When trigonal ordered Hg0.25Cd0.75S in P3m1, No. 156 (lattice parameters set to HgZn3S4 values) is calculated with DFT (LDA), the hole mass (harmonic mean over directions) is 0.225 m_e.
We ran DFT-PBE on monoclinic Al2Ga2O8Si in C2/m, No. 12 (biaxially strained by +1.6% in the (001) plane) (remark: doubtful) and found that its hole mass (harmonic mean over directions) is 3.617 m_e.
When AgAuS in Fddd (+2.4% biaxial strain in the (001) plane, other dimensions held) is calculated with DFT-PBEsol (remark: doubtful: the gap is so narrow that the bands may be inverted), the hole mass (harmonic mean over directions) is 0.704 m_e.
We ran DFT (r2SCAN) on Al3P2As in Imm2 and found that its hole mass (harmonic mean over directions) is 0.335 m_e.
We ran DFT-PBEsol on cubic AuCa2N in Fm-3m, No. 225 (at 2.5 GPa) (remark: doubtful: the gap is so narrow that the bands may be inverted) and found that its hole mass (harmonic mean over directions) is 0.227 m_e.
We ran DFT (r2SCAN) on tetragonal AlBi2O6Sc in P4/mmm, No. 123 (at 8 GPa) (remark: doubtful) and found that its hole mass (harmonic mean over directions) is 1.395 m_e.
When orthorhombic BaO6PbSrZr in Pmmm, No. 47 is calculated with DFT-PBE (remark: doubtful), the hole mass (harmonic mean over directions) is 1.165 m_e.
When β-O7Si2Y2 in C2/m, No. 12 (shear strain of +1.12% between the [010] and [100] directions) is calculated with DFT-PBEsol (remark: doubtful), the hole mass (harmonic mean over directions) is 2.621 m_e.
We ran DFT-PBE on Al4SbAs2P in P-42m (on the lattice of Ga4SbAs2P) and found that its hole mass (harmonic mean over directions) is 0.219 m_e.
When monoclinic ordered ThNBr0.5Cl0.5 in P21/m, No. 11 (biaxially strained by +3% in the (001) plane) is calculated with DFT (r2SCAN) (remark: doubtful), the hole mass (harmonic mean over directions) is 1.144 m_e.
We ran DFT-PBE on rhombohedral AlInO3 in R32, No. 155 (remark: doubtful) and found that its hole mass (harmonic mean over directions) is 1.820 m_e.
We ran DFT-PBE on HfSiC2 in P3m1 and found that its hole mass (harmonic mean over directions) is 0.803 m_e.
We ran DFT (r2SCAN) on tetragonal Al2GaSb4Tl in P-4m2, No. 115 (remark: doubtful: the gap is so narrow that the bands may be inverted) and found that its hole mass (harmonic mean over directions) is 0.068 m_e.
When orthorhombic Ba3HfO9Ti2 in Amm2, No. 38 (uniaxial [001] strain of -1%) is calculated with DFT-PBE (remark: doubtful), the hole mass (harmonic mean over directions) is 1.345 m_e.
When cubic HNa in Fm-3m, No. 225 (uniaxial [001] strain of +2.4%) is calculated with DFT-PBEsol (remark: doubtful), the hole mass (harmonic mean over directions) is 1.398 m_e.
When PbNb2O6 in R3 (-0.5% biaxial strain in the (0001) plane) is calculated with DFT-PBE, the hole mass (harmonic mean over directions) is 2.175 m_e, the energy relative to the unstrained cell is 0.493 meV/atom and the mean in-plane stress, positive in tension is -0.935 GPa.